{"compound": "orthorhombic Zn₂SnO₄(101) [spinel (111)] on a SiC(111)B [F4̄3m] substrate, coincidence cell 3", "method": "r2SCAN+rVV10", "separation work [J/m^2]": 2.86, "shortest interatomic distance across the interface [Å]": 1.68, "interface dipole [eV]": -1.99}
{"compound": "face-centered cubic Pt(111) contact to cubic GaSb(111)B, coincidence cell 4", "method": "r2SCAN+rVV10 with HSE06 band edges", "remark": "this method failed a lab check: a barrier's change between two metals on one substrate", "n-type Schottky barrier height [eV]": 0.431, "p-type Schottky barrier height [eV]": 0.184}
{"compound": "trigonal BaZnO₂(0001) on a 4H SiC(101̄0) substrate", "method": "r2SCAN+rVV10", "separation work [J/m^2]": 3.27, "shortest interatomic distance across the interface [Å]": 1.64, "interface dipole [eV]": -2.21}
{"compound": "hexagonal WC(101̄0) on a monoclinic TaAs₂(201̄) substrate, coincidence cell 2", "method": "r2SCAN+rVV10", "separation work [J/m^2]": 2.65, "shortest interatomic distance across the interface [Å]": 1.92, "Φ(film) − Φ(substrate) [eV]": 0.478}
{"compound": "cubic SrTiO₃(110) on a tetragonal InGaP₂(100) [zincblende (110)] substrate", "method": "r2SCAN+rVV10", "separation work [J/m^2]": 1.24, "shortest interatomic distance across the interface [Å]": 1.97, "interface dipole [eV]": -1.87}
{"compound": "Pbcn W2C(101) on Fd-3m Ge(111)", "method": "r2SCAN+rVV10 with HSE06 band edges", "remark": "this method failed a lab check: a barrier's change between two metals on one substrate", "n-type Schottky barrier height [eV]": 0.517, "p-type Schottky barrier height [eV]": 0.154}
{"compound": "hexagonal Nb₅N₆(0001) contact to hexagonal LiO(0001)", "method": "r2SCAN+rVV10 with HSE06 band edges", "remark": "this method failed a lab check: a barrier's change between two metals on one substrate", "n-type Schottky barrier height [eV]": 3.25, "p-type Schottky barrier height [eV]": 1.11}
{"compound": "Rh(001) on MoN-ended MoN(11−20) (δ-MoN structure)", "method": "r2SCAN+rVV10", "ideal work of separation (W_sep) [J/m^2]": 4.34, "min(W_sep, 2γ_metal) [J/m^2]": 4.34, "contact angle [deg]": 65.8, "interface spacing [Å]": 1.91}
{"compound": "GdN", "space_group": "Fm-3m", "system": "(100) surface", "method": "r2SCAN+rVV10", "E_surf [J/m^2]": 1.2}
{"compound": "TaV₅C₄", "space_group": "C2/m, No. 12", "method": "DFT (r2SCAN)", "ρ_calc [g/cm3]": 7.43, "energy relative to the most stable decomposition products [meV atom⁻¹]": 111, "cohesive energy [eV per atom]": 6.71, "density of states at the Fermi level [per eV per atom]": 0.51}
{"compound": "NaCl-type NdTe(100) on a cubic CaO(100) substrate", "method": "r2SCAN+rVV10", "shortest interatomic distance across the interface [Å]": 2.37, "interface dipole [eV]": 1.77}
{"compound": "hexagonal BN(0001)/cubic BaF₂(111) interface", "method": "r2SCAN+rVV10 with HSE06 band edges", "valence band lineup (film measured from the substrate) [eV]": 2.34, "conduction band lineup (film measured from the substrate) [eV]": -0.980}
{"compound": "Pmmn RuB2(110) on P42/mnm SnO2(110), fit 2", "method": "r2SCAN+rVV10", "remark": "this method failed a lab check: work of separation", "separation work [J/m^2]": 2.17}
{"compound": "I-42d MgSiAs2(110) on Cmc21 Bi2SiO5(110)", "method": "r2SCAN+rVV10", "separation work [J/m^2]": 1.42, "shortest interatomic distance across the interface [Å]": 1.71, "interface dipole [eV]": 1.75}
{"compound": "cubic MgAl₂O₄(110) on a cubic BaSnO₃(110) substrate, coincidence cell 2", "method": "r2SCAN+rVV10", "separation work [J/m^2]": 2.96, "shortest interatomic distance across the interface [Å]": 1.85, "interface dipole [eV]": 0.544}
{"compound": "orthorhombic NbB(010) on a cubic BN(110) substrate, coincidence cell 2", "method": "r2SCAN+rVV10", "shortest interatomic distance across the interface [Å]": 2.12, "interface dipole [eV]": -1.12}